MoNi₈(1 0 0) surface in I4/mmm, 3.7 Å film
functional: PBEsol
average distance from each atom to its closest neighbor: 2.369 Å
slab thickness between the outermost nuclei: 2.379 Å
smallest interatomic separation: 2.247 Å

MgCd₂Zn₂S₅(0 1 0) surface in Cm, 3.9 Å film
functional: HSE06
average distance from each atom to its closest neighbor: 2.312 Å
slab thickness between the outermost nuclei: 2.458 Å
smallest interatomic separation: 2.254 Å

ZrAuCu in I4mm, (100) surface, 5.1 Å film
functional: r²SCAN
average distance from each atom to its closest neighbor: 2.705 Å
slab thickness between the outermost nuclei: 3.424 Å
smallest interatomic separation: 2.690 Å

Pd₈Au(1 0 0) surface in I4/mmm, 16.5 Å film
functional: r²SCAN
average distance from each atom to its closest neighbor: 2.731 Å
slab thickness between the outermost nuclei: 15.12 Å
smallest interatomic separation: 2.682 Å

Ca₃Ir₂Ge₄(0 1 0) surface in C2/m, 8.6 Å film
functional: r²SCAN
average distance from each atom to its closest neighbor: 2.593 Å
slab thickness between the outermost nuclei: 7.677 Å
smallest interatomic separation: 2.347 Å

Ru₂CoAl₃(1 0 0) surface in P4/nmm, 8.3 Å film
functional: PBEsol
average distance from each atom to its closest neighbor: 2.502 Å
slab thickness between the outermost nuclei: 6.284 Å
smallest interatomic separation: 2.451 Å

epsilon-Fe₃Ge(10-10) surface, 4.4 Å film
functional: PBEsol
average distance from each atom to its closest neighbor: 2.364 Å
slab thickness between the outermost nuclei: 2.902 Å
smallest interatomic separation: 2.323 Å

ordered In₀.₇₅Ga₀.₂₅Se in Pm, 2D sheet, 2 layers
functional: r²SCAN+D3(BJ)
average distance from each atom to its closest neighbor: 2.571 Å
thickness between the outermost atoms: 13.66 Å
average layer spacing d_avg: 8.351 Å

V₄Ru₄Ni₅(1 0 0) surface in I4/m, 4.6 Å film
functional: r²SCAN
average distance from each atom to its closest neighbor: 2.307 Å
slab thickness between the outermost nuclei: 3.885 Å
smallest interatomic separation: 2.253 Å

Hf3Rh2NiGa3 in P-62m, (10-10) surface, 18.4 Å film
functional: r²SCAN
average distance from each atom to its closest neighbor: 2.593 Å
slab thickness between the outermost nuclei: 16.71 Å
smallest interatomic separation: 2.467 Å

Ta3Nb4Mn in P4/mmm, (110) surface, 11.3 Å film
functional: r²SCAN
average distance from each atom to its closest neighbor: 2.697 Å
slab thickness between the outermost nuclei: 9.226 Å
smallest interatomic separation: 2.448 Å

Cu₂HgSiSe₂Te₂(1 1 0) surface in Fmm2, 11.8 Å film
functional: r²SCAN
average distance from each atom to its closest neighbor: 2.425 Å
slab thickness between the outermost nuclei: 11.72 Å
smallest interatomic separation: 2.238 Å

Ir₅CoAl₄, (110)-oriented slab, about 8 Å thick, with Cu for the outermost Co
functional: PBEsol
average distance from each atom to its closest neighbor: 2.525 Å
thickness between the outermost atoms: 6.630 Å
nearest-neighbour distance from a substitution site to the rest of the slab: 2.587 Å

Na₂TcI₆ in R-3, 2D sheet, 3 layers
functional: r²SCAN+rVV10
average distance from each atom to its closest neighbor: 2.803 Å
thickness between the outermost atoms: 15.64 Å
average layer spacing d_avg: 6.229 Å

CaIr₂In₇(1 0 0) surface in I4/mmm, 9.1 Å film
functional: r²SCAN
average distance from each atom to its closest neighbor: 2.806 Å
slab thickness between the outermost nuclei: 7.678 Å
smallest interatomic separation: 2.583 Å

Cd₃Zn₂S₃Se₂(1 0 0) surface in Imm2, 8.1 Å film
functional: HSE06
average distance from each atom to its closest neighbor: 2.421 Å
slab thickness between the outermost nuclei: 6.751 Å
smallest interatomic separation: 2.296 Å